Calculated properties

- HgCd3STe3 in P3m1, No. 156, -0.5% uniaxial deformation along [11-20]: PBEsol lowest zone-centre optic mode frequency (negative when imaginary) 19.69 cm-1
- intermetallic MoIr5 in Cmmm, No. 65, at 12 GPa: PBEsol lowest zone-centre optic mode frequency (negative when imaginary) 120.4 cm-1
- intermetallic Ag3Ga in Pm-3m, No. 221: LDA lowest zone-centre optic mode frequency (negative when imaginary) 93.33 cm-1
- wurtzite gallium arsenide, (11-20) biaxial strain, ε = -3%: Tersoff (force field) lowest zone-centre optic mode frequency (negative when imaginary) 98.90 cm-1
- indium gallium aluminum arsenide InGa2Al2As5 in I-4m2, No. 119, +3% axial strain along [110] at fixed cross-section: r2SCAN lowest zone-centre optic mode frequency (negative when imaginary) 54.51 cm-1
- intermetallic InCu2Sn4 in R-3m, No. 166: HSE06 lowest zone-centre optic mode frequency (negative when imaginary) 50.45 cm-1
- Pb2MgSnS4 in P2/m, on the lattice of Pb2MgSnSe4: r2SCAN lowest zone-centre optic mode frequency (negative when imaginary) -92.12 cm-1
- Ta3NbCo4Ge4 in P-43m: PBEsol lowest zone-centre optic mode frequency (negative when imaginary) 120.6 cm-1
- Ti2Si5C7 in R3m, No. 160: r2SCAN lowest zone-centre optic mode frequency (negative when imaginary) 58.23 cm-1
- sodium copper zirconium selenide Na2Cu2ZrSe4 in C2/m, No. 12: r2SCAN lowest zone-centre optic mode frequency (negative when imaginary) 45.29 cm-1
- Al2NP in P3m1, No. 156, at 5 GPa: r2SCAN lowest zone-centre optic mode frequency (negative when imaginary) 158.0 cm-1
- Tl3TeBr in C2/m, No. 12, (100) biaxial strain, ε = +1.5%: r2SCAN lowest zone-centre optic mode frequency (negative when imaginary) 16.23 cm-1
- gallium aluminum nitride Ga5AlN6 in C222, No. 21: PBEsol lowest zone-centre optic mode frequency (negative when imaginary) 170.7 cm-1, average high-frequency dielectric constant 5.699, κ_l,avg (300 K) 108.1 W m-1 K-1, average lattice thermal conductivity of the isotopically pure crystal at room temperature 118.4 W m-1 K-1, mean long-wavelength refractive index 2.387
- HgAg2Br2I2 in P1, No. 1: AM05 lowest zone-centre optic mode frequency (negative when imaginary) 25.49 cm-1
- titanium niobium germanide TiNbGe in P4/nmm, No. 129: PET-OMAD-S (machine-learned potential) lowest zone-centre optic mode frequency (negative when imaginary) 90.56 cm-1
- indium gallium aluminum arsenide InGa3AlAs5 in R3m, No. 160: PBEsol lowest zone-centre optic mode frequency (negative when imaginary) 36.80 cm-1